Computed values

Within HSE06, O on F's site in α-AlF3 [R-3c] is found to have a charge-state transition level (+/0) referenced to the VBM of 1.82 eV, a charge-state transition level (+/0) under the CBM of 8.70 eV, a charge-state transition level (0/-) referenced to the VBM of 5.19 eV and a charge-state transition level (0/-) under the CBM of 5.33 eV.
A H interstitial defect in GeO<sub>6</sub>Te<sub>2</sub> [P2<sub>1</sub>/c] was studied in HSE06, where its charge-state transition level (+/0) referenced to the VBM equals 3.69 eV, its charge-state transition level (+/0) under the CBM equals 1.69 eV, its charge-state transition level (0/-) referenced to the VBM equals 4.01 eV and its charge-state transition level (0/-) under the CBM equals 1.37 eV.